r²SCAN gives clinopyroxene MgGeO3 (C2/c) a magnetic moment per atom of 0.00 μB/atom. r²SCAN predicts that InCdAsS (No. 31) has an E_form of -0.58 eV per atom. r²SCAN predicts that a dilute Ga solute in FeV2B2 (No. 127) has a solution energy of Ga on the Fe site of 0.66 eV, a ΔH_sol(Ga on Fe site) at saturation of 1.20 eV and a volume change per Ga atom substituting for Fe of 2.6 Å³. the study of a defect (r2SCAN, against HSE06's band edges) gives an Al_i center in Sn3Sr9O2 (No. 164) an E_form (mid-gap Fermi level, growth conditions favoring the defect) of 2.80 eV and a formation energy of the interstitial with the Fermi level at midgap, referenced to the pure element of 2.27 eV.